Computed values

LuVO<sub>3</sub> perovskite, (100)-oriented surface, film 8.3 angstroms in thickness / HSE / valence band maximum below the vacuum level 4.9 eV